DFT results

Crystal, Symmetry, Case, Method, Result
monoclinic YScZn4, "C2/m, monoclinic", -, PBEsol, lowest zone-centre optic mode frequency (negative when imaginary) 55.45 cm-1
scheelite-type barium molybdate, -, -, r2SCAN, "lowest zone-centre optic mode frequency (negative when imaginary) 77.14 cm-1; mean κ_lat (T = 300 K) 2.599 W m⁻¹ K⁻¹; κL (⊥ c, 300 K) 2.770 W m⁻¹ K⁻¹; phonon thermal conductivity along the c-axis at room temperature 2.256 W m⁻¹ K⁻¹; average lattice thermal conductivity of the isotopically pure crystal at room temperature 2.618 W m⁻¹ K⁻¹"
rhombohedral YSc5AlN7, "R3m, rhombohedral", "under uniaxial strain of -3% in the [1-100] direction, other dimensions fixed", PBEsol, lowest zone-centre optic mode frequency (negative when imaginary) 89.26 cm-1
tetragonal SrTiSb, "I4/mmm, tetragonal", under biaxial strain of +1% in the (110) plane, MACE-MPA-0 (machine-learned potential), lowest zone-centre optic mode frequency (negative when imaginary) 71.71 cm-1
hexagonal TaPt6Si4, "P-6m2, hexagonal", -, PBEsol, lowest zone-centre optic mode frequency (negative when imaginary) 22.29 cm-1
cubic ScNiAs, "F-43m, cubic", -, r2SCAN, lowest zone-centre optic mode frequency (negative when imaginary) 208.5 cm-1; mean κ_lat (T = 300 K) 15.26 W m⁻¹ K⁻¹; average lattice thermal conductivity of the isotopically pure crystal at room temperature 15.75 W m⁻¹ K⁻¹
tetragonal Al3PAs2, "I-4m2, tetragonal", under biaxial strain of +0.8% in the (110) plane, PET-OMat-S+D3(BJ) (machine-learned potential), "lowest zone-centre optic mode frequency (negative when imaginary) 86.16 cm-1; mean κ_lat (T = 300 K) 46.46 W m⁻¹ K⁻¹; κL (⊥ c, 300 K) 51.18 W m⁻¹ K⁻¹; average lattice thermal conductivity of the isotopically pure crystal at room temperature 46.46 W m⁻¹ K⁻¹"
orthorhombic WMoRuCo, "Pmm2, orthorhombic", -, PBEsol, lowest zone-centre optic mode frequency (negative when imaginary) 89.38 cm-1; total EPC strength λ 0.942; electronic mean free path ℓ at room temperature 2.704 nm